According to B2GP-PLYP-D3(BJ)//ωB97X-D3(BJ), the gas-phase dissociative electron attachment e⁻ + i-C3F7CN → CF3CF(CF2)CN⁻ (much stretched) + F (parent molecule: heptafluoroisobutyronitrile) (remark: not checked against measurements) has a minimum energy thermochemically required for the reaction at 0 K of 2.33 eV.
According to PBEsol + Boltzmann transport, ideal flat NiSi(010) surface in the MnP-type phase, free of adsorbates (primitive 2D unit cell of the surface) (remark: the same calculation in r2SCAN missed its lab check on pure metals) has a surface diffuseness 1 − p (0 = fully specular) of 0.366, a direction-averaged (ρ − ρ_bulk)·d per surface of a thick film of 7.95 μΩ cm nm, an excess resistivity × film thickness per surface, thick-film limit, for current flow along [100] of 5.36 μΩ cm nm, an excess resistivity × film thickness per surface, thick-film limit, for current flow along [001] of 10.54 μΩ cm nm, a diffuse fraction (1 − p) for the unrelaxed atomic positions, 0 for mirror-like reflection of 0.319 and a slope of film resistivity versus inverse thickness per surface, thick-film limit, if surface scattering were fully diffuse of 21.74 μΩ cm nm.
At the RPBE//rev-vdW-DF2 level, the elementary step Ti(NH3)I2* → Ti(NH3)I* + I* at the N/Ti-terminated (100) surface of TiN (remark: the top lies below the separated reactants or products) shows an activation energy (Ea) relative to the adsorbed reactant state of 0.50 eV.
According to LDA, AlN (wurtzite), Gd content 33.3% of cation sites ((0001) epitaxial film, biaxial strain of -3%, alloy modelled by one Al32Gd16N48 SQS, spatially uniform P reversal passing through hexagonal BN-like layers) has a Ps = ΔP/2 along the c axis of 125.7 μC/cm².
According to ωB97M-V//r2SCAN+rVV10, the reaction Si* + F* + NH3(g) → Si(NH2)* + HF(g) at a top Si atom (originally bonded to 3 O and 1 F) on F-covered α-cristobalite SiO2(101), 4.9 F per nm² (surface unit cell of 1.63 nm²) (remark: not checked against measurements) has a reaction energy of ligand uptake of 0.71 eV.
At the r2SCAN+rVV10 level, wurtzite AlN with 8.33% Zn and 8.33% Ti on the cation sublattice ((0001) layer biaxially strained by +2%, one quasi-random Al40Zn4Ti4N48 structure, one polar domain) (remark: not checked against measurements) shows an elastic modulus C11 of 342 GPa, an elastic modulus C12 of 119 GPa, an elastic modulus C13 of 113 GPa, an elastic modulus C33 of 274 GPa and an elastic modulus C44 of 117 GPa.
According to r2SCAN, a boron–fluorine defect pair (B_Si–F_i) in 4H-SiC (4H phase, q = 0, Si lattice site with 4 Si–C distances of 1.89–1.90 Å) (remark: such values missed their lab check) has an initial-state shift in Si 2p core-electron binding energy (ΔCEBE) from its perfect-crystal value, for a single atom 3.4 Å from the defect center of -0.12 eV.
At the LAK + defect scattering theory level, off-center F on Mo's site in Mo [Im-3m, no. 229] shows a Δρ0/c in the dilute limit of 12.0 μΩ cm per at.%.
At the PBEsol level, the band of the skeletal bend at N bonded to two C and Hf (mixed with the skeletal bend at Hf bonded to five N; 3 modes per cell) at the reacting site after the step N-H* + Hf(NEtMe)4 → N-Hf(NEtMe)3* + HNEtMe on β-Si3N4(0001) with 6.0 NH2/nm² and 6.0 NH/nm² (1.5 nm² supercell) (remark: such values missed their lab check in r2SCAN+rVV10; the product may have lower forms) shows a harmonic vibrational frequency (intensity-weighted average) of 413 cm-1.
According to rev-vdW-DF2, O on an outer site of S in free-standing monolayer TiS3 (remark: an unsure charge correction; such values missed their lab check) has a trap level Et − Ev (0/-2) of 0.96 eV, a trap depth Ec − Et (0/-2) of -0.66 eV and an ε(0/-2) vs. vacuum of -4.62 eV.
At the LC-ωPBE-D3(BJ)/SMD//B3LYP-D4 level, F⁻-induced Si–O bond scission in the SiO2 model cluster Si(OSiH3)(OH)2-OH in water (with 3 extra explicit water molecules and 1 M etchant, via an associative route) (remark: this method missed its lab check; the change with temperature is unreliable) shows a log10(k_Eyring/s⁻¹) per bond at 80 °C with 1 mol/L etchant of -2.0.
At the BEEF-vdW on rescaled rev-vdW-DF2 geometries level, the Al-terminated RuAl(100) slab with As substituted at one Al site 2.8 Å below the surface (remark: the same calculation in rev-vdW-DF2 missed its lab check on pure metals) shows an energy change on replacing one aluminum atom with arsenic drawn from gaseous AsH3 less 3/2 H2, the removed atom going to solid aluminum of 0.29 eV and a seg. energy (ref. like site at depth 5.8 Å, negative favors this site) of 0.31 eV.
At the harmonic transition-state theory on rev-vdW-DF2 level, the surface reaction CH3NH_ads → CH2NH_ads + H_ads on single-crystal Ru(10-11) (remark: this method missed its lab check on barriers) shows a log10(kf/s⁻¹) at 200 °C of 8.5, a log10(kf/s⁻¹) at 300 °C of 9.2, a log10(kf/s⁻¹) at 400 °C of 9.8 and a log10 kb (s⁻¹ per site, unit coverages) at 300 °C of 3.6.
At the LDA level, ZrO2 (polar orthorhombic Pca2₁) doped with Y on 6.25% of the cation sublattice and charge-balanced by vacancies on 1.56% of O sites (on a (001) polar-phase template at -1% epitaxial strain, in its own energetically favored orientation, one Zr30Y2O63 quasirandom configuration) (remark: not checked against measurements) shows a shortest lattice parameter of the pseudocubic cell of 4.981 Å, an intermediate pseudocubic lattice constant of 5.097 Å and a longest pseudocubic lattice parameter of 5.168 Å.
According to HSE06, sodium at the germanium position in argutite (GeO2) (remark: a charge may not be stable; the host's gap may be too narrow) has a trap level Et − Ev (-1/-2) of 1.18 eV, a trap depth Ec − Et (-1/-2) of 2.62 eV, a trap level Et − Ev (-2/-3) of 1.41 eV and a trap depth Ec − Et (-2/-3) of 2.40 eV.
At the optB88-vdW//rev-vdW-DF2 level, the surface reaction SiH2OH_ads → SiHOH_ads + H_ads on single-crystal W(110) (remark: the same calculation in rev-vdW-DF2 missed its lab check) shows an activation energy (Ea) relative to the adsorbed reactant state of 0.03 eV.
According to rev-vdW-DF2, the reaction Ta(N(CH3)2)5(NH)* → Ta(N(CH3)2)5* + NH* on N-terminated ε-TaN(10-11) (remark: this method missed its lab check) has an activation energy (Ea) relative to the adsorbed reactant state of 0.36 eV.
At the r2SCAN with semicore states level, an O atom (bonded to 2 Ga and 1 Zn at 1.83 to 1.97 Å) in InGaZnO4 (amorphous, low density, 5.53 g/cm³) (defect-free quenched configuration #4) (remark: such values missed their lab check; a learned potential made the glass) shows a ¹⁷O quadrupolar coupling constant C_Q of -5.05 MHz.
According to HSE06 (partly with r2SCAN force constants) + T-matrix and Boltzmann transport, tellurium on a lattice site in cubic diamond (C) (+2 charge state, 1 × 10²⁰ defects per cm³, excluding phonon scattering by free carriers) (remark: the same calculation in r2SCAN missed its lab check on dopants that give free carriers; from a small supercell, whose images affect the defect strongly) has a mean defect-induced phonon scattering rate at 4 THz of 9.0 ns⁻¹, a mean defect-induced phonon scattering rate at 6 THz of 480 ns⁻¹, a mean defect-induced phonon scattering rate at 8 THz of 310 ns⁻¹, a mean defect-induced phonon scattering rate at 12 THz of 76 ns⁻¹, a mean defect-induced phonon scattering rate at 16 THz of 110 ns⁻¹ and a mean defect-induced phonon scattering rate at 24 THz of 110 ns⁻¹.
At the ωB97X-D3(BJ) level, gaseous [GaF3]2 (name: gallium trifluoride dimer) shows a zero-point energy EZP of 0.396 eV, a lowest harmonic vibrational frequency of 33 cm-1 and an ω_max (harmonic) of 773 cm-1.
At the scalar-relativistic ωB97M-V level, the K–Sn pair (neutral atoms, isolated) (head-on approach along the lowest potential curve found, at the stated c.m. energy) (remark: not checked against measurements) shows a turning-point distance for a collision energy of 1000 eV of 0.599 Å and a turning-point distance for a collision energy of 3000 eV of 0.4051 Å.
At the r2SCAN level, a bismuth–carbon defect pair (Bi_Si–C_Si) in diamond cubic Si [Fd-3m, no. 227] (charge -1, Cs but nearly C3v symmetry, atom: the defect's C, with 3 Si as neighbours) shows a maximum eigenvalue of the atom's 3×3 on-site Hessian block (all other atoms frozen) of 21.3 eV/Å², a middle eigenvalue of the on-site force-constant matrix with all other atoms held fixed of 19.9 eV/Å² and an on-site force constant along the softest direction (all other atoms fixed) of 3.63 eV/Å².
At the HSE06-D3//r2SCAN+rVV10 level, 1,3-cyclohexadiene adsorbed on hydroxylated α-Al2O3(0001), with 15.3 bridging OH per nm² (intact molecule, surface coverage 0.73 nm^-2) (remark: not checked against measurements) shows an E_slab+ads − E_slab − E_ads,free of -0.69 eV.
According to ωB97M-V without VV10//ωB97X-D3(BJ), gaseous PCl2(SH) (name: dichloro(sulfanyl)phosphine) has a permanent dipole moment of 1.57 D.
At the r2SCAN+rVV10 level, AlN in the flat-layer P6_3/mmc-type hexagonal structure (planarity imposed), 8.33% of cation sites occupied by Gd (-1% biaxial strain relative to the wurtzite phase's (0001) plane, one Al44Gd4N48 SQS cell) shows an Al effective coordination number of 3.3, an average length of bonds to Al of 1.805 Å, a Gd effective coordination number of 4.2, an average length of bonds to Gd of 2.156 Å, a N effective coordination number of 3.1 and an average length of bonds to N of 1.808 Å.
At the rev-vdW-DF2 level, B_Co in CoSi2(110) (Co/Si-terminated, site depth 3.8 Å) (remark: this method missed its lab check on pure metals) shows a ΔE for host + BH3(g) → host with B replacing one Co + 3/2 H2(g) + Co(s, ferromagnetic) of 0.61 eV.
According to harmonic transition-state theory on r2SCAN+rVV10//rev-vdW-DF2, the reaction Al(CH3)2(Cp)* → Al(CH3)2* + (Cp)* on Al/Ir-terminated IrAl(110) (remark: the same calculation in rev-vdW-DF2 missed its lab check on barriers) has a log10(kf/s⁻¹) at 200 °C of 6.2, a log10(kf/s⁻¹) at 300 °C of 7.5, a log10(kf/s⁻¹) at 400 °C of 8.4, a log10 kb (s⁻¹ per site, unit coverages) at 300 °C of 9.3 and a base-10 logarithm of the reactive sticking coefficient at 300 °C of 0.0.
According to r2SCAN, one extra Al atom in amorphous SiC:H containing 42% H (charge state +1, EF at midgap, averaged over the lowest-energy site of each cell) (remark: not checked against measurements; the glass is a bond-switching model) has an insertion energy relative to bulk Al of 1.60 eV and an E_sol (ref. free Al atom) of -1.99 eV.
At the PBEsol + Landauer transport level, the Σ19 (116)[1-10] symmetric tilt grain boundary in fcc Ir (remark: the same calculation in r2SCAN missed its lab check; may include another fault beside the boundary; may depend on the cell's size) shows a RA of 0.637 fΩ m², a mean electron reflectance of 56.8 % and a Landauer conductance per unit cross-sectional area of 0.8910 ×10¹⁵ S/m².
According to transition-state theory on HSE06-D3(BJ)//r2SCAN+rVV10 with a CCSD(T) cluster correction, the reaction CH3* + H* → CH4(g) (recombinative desorption) at two top atoms that surface each other across a trough (Ge-CH3 and Ge-H) on otherwise H-covered Si(110) (1.25 nm² cell) (remark: r2SCAN+rVV10 missed its lab check on barriers; a state with two lone dangling bonds may have a lower, spin-polarized form) has a log10[k(400 °C)/s⁻¹], starting from the first state of the path of -7.4, a log10[k(600 °C)/s⁻¹], starting from the first state of the path of -2.7, a log10[k(800 °C)/s⁻¹], starting from the first state of the path of 0.3 and a log10[k(1000 °C)/s⁻¹], starting from the first state of the path of 2.3.
According to r2SCAN+rVV10//rev-vdW-DF2, dissociation of adsorbed cyclo[CH2CH2CH2CH2CH2CH2CH2CH2] into cyclo[CH2CH2CH2CH2CH2CH2CH2CH]* and H* on Rh(211) (remark: the same calculation in rev-vdW-DF2 missed its lab check; the slab's lower magnetic state isn't used) has an activation energy (Ea) relative to the adsorbed reactant state of 0.51 eV and an ETS − E(gas-phase reactant) of -0.76 eV.
According to HSE06+rVV10 on r2SCAN+rVV10 geometries, one Rh atom on free-standing monolayer 1H-MoS2 with two S vacancies, one in each face and as close as they can be, at 6% biaxial tension (remark: the same calculation in r2SCAN+rVV10 missed its lab check) has an Eb at the lowest-energy site, relative to the free atom (positive = bound) of 6.47 eV, an ETS − E_free atom for penetration through the sheet of -6.10 eV, an energy of the most strongly bound site measured from the adatom state on the pristine sheet of -3.53 eV and an ETS for penetration vs. adatom on the pristine sheet of -3.15 eV.